{"compound": "orthorhombic CaLa3Se4", "space_group": "Cmmm", "method": "SevenNet-0 (machine-learned potential)", "remark": "without LO-TO splitting", "highest Γ-point phonon frequency [1/cm]": 167}
{"compound": "TlNiScF6", "space_group": "P312", "method": "PBEsol", "remark": "without LO-TO splitting", "highest Γ-point phonon frequency [1/cm]": 476}
{"compound": "In3Al2N2P3", "space_group": "R3m", "method": "PET-MAD-S 1.6 (machine-learned potential)", "remark": "without LO-TO splitting", "highest Γ-point phonon frequency [1/cm]": 710}
{"compound": "orthorhombic V2FeIr3", "space_group": "Cmmm", "method": "PBEsol", "remark": "without LO-TO splitting", "highest Γ-point phonon frequency [1/cm]": 246}
{"compound": "tetragonal CaCoNiSi2", "space_group": "I-4m2", "method": "r²SCAN", "remark": "without LO-TO splitting", "highest Γ-point phonon frequency [1/cm]": 376}
{"compound": "monoclinic Ge4SnSTe2Se2", "space_group": "C2/m", "method": "SevenNet-0 (machine-learned potential)", "remark": "without LO-TO splitting", "highest Γ-point phonon frequency [1/cm]": 153}
{"compound": "triclinic C22H2F10O2Se3", "space_group": "P-1", "method": "rVV10", "remark": "without LO-TO splitting", "highest Γ-point phonon frequency [1/cm]": 3129}
{"compound": "orthorhombic Pt3Fe2Co", "space_group": "Pmm2", "method": "PET-OMat-S (machine-learned potential)", "remark": "without LO-TO splitting", "highest Γ-point phonon frequency [1/cm]": 251}
{"compound": "tetragonal FeCo5Al2", "space_group": "I4/mmm", "method": "MACE-MPA-0 (machine-learned potential)", "remark": "without LO-TO splitting", "highest Γ-point phonon frequency [1/cm]": 351}
{"compound": "hexagonal TiCrIr6", "space_group": "P-6m2", "method": "SevenNet-0 (machine-learned potential)", "remark": "without LO-TO splitting", "highest Γ-point phonon frequency [1/cm]": 221}
{"compound": "tetragonal Pu2Pt2Ge", "space_group": "P4/mbm", "method": "PET-OMat-S (machine-learned potential)", "remark": "not the ground state; without LO-TO splitting", "highest Γ-point phonon frequency [1/cm]": 151}
{"compound": "monoclinic Mg2ZrMnN4", "space_group": "P2/m", "method": "SevenNet-0 (machine-learned potential)", "remark": "without LO-TO splitting", "highest Γ-point phonon frequency [1/cm]": 626}